According to r²SCAN+rVV10, a freestanding (111)-oriented monoclinic Hf0.5Zr0.5O2 (P21/c) thin film with a thickness of 8 cation layers (alternately stacked hafnium and zirconium planes, uncoated) (remark: not checked against measurements) has a mean cation–anion bond length in cation layer 1 (numbered from the surface, average of the two faces) of 2.107 Å, a mean cation–anion bond length in cation layer 2 (numbered from the surface, average of the two faces) of 2.130 Å, a mean cation–anion bond length in cation layer 3 (numbered from the surface, average of the two faces) of 2.133 Å and a mean cation–anion bond length in cation layer 4 (numbered from the surface, average of the two faces) of 2.134 Å. According to r²SCAN+rVV10, a freestanding (010)-oriented nonpolar Pbcn HfO2 thin film with a thickness of 8 cation layers (orientation given in the axes of a 4.9 × 5.7 × 5.2 Å cell, both faces clean) (remark: not checked against measurements) has a mean cation–anion bond length in cation layer 1 (numbered from the surface, average of the two faces) of 2.037 Å, a mean cation–anion bond length in cation layer 2 (numbered from the surface, average of the two faces) of 2.080 Å, a mean cation–anion bond length in cation layer 3 (numbered from the surface, average of the two faces) of 2.081 Å and a mean cation–anion bond length in cation layer 4 (numbered from the surface, average of the two faces) of 2.081 Å. According to r²SCAN+rVV10, a free-standing (011) film of 8 cation layers cut from monoclinic (P21/c) ZrO2 (with 3 × (O replaced by NH) on each face per 38 Å² cell) (remark: not checked against measurements) has a mean cation–anion bond length in cation layer 1 (numbered from the surface, average of the two faces) of 2.108 Å, a mean cation–anion bond length in cation layer 2 (numbered from the surface, average of the two faces) of 2.162 Å, a mean cation–anion bond length in cation layer 3 (numbered from the surface, average of the two faces) of 2.146 Å and a mean cation–anion bond length in cation layer 4 (numbered from the surface, average of the two faces) of 2.141 Å.